Computed values

Compound, Space group, Case, Functional, Surface energy [J/m²]
WN2, P6_422, (10-10) slab, DFT-r2SCAN, 1.26
Na2AgAs, Pnma, (210) slab, r2SCAN+rVV10, 0.56